compound	space group	case	method	isotropic ¹⁴N hyperfine coupling a [MHz]	axial ¹⁴N hyperfine coupling b (A∥ = a + 2b) [MHz]	quadrupole coupling eQVzz/h of ¹⁴N [MHz]	field-gradient asymmetry η	net spin on the atom (in its Voronoi cell) [electrons]	net s spin on the atom (in its PAW sphere) [electrons]
wurtzite AlN	P63mc	N–Ge complex (N_i–Ge_Al), charge +1, spin 1/2, about Cs symmetry, nucleus: N with 4 Al at 1.85 to 1.91 Å, 3.64 Å from the atom with the most spin, mean of 2 alike	HSE06 hybrid DFT	3.92	1.49	-0.66	0.31	0.025	0.002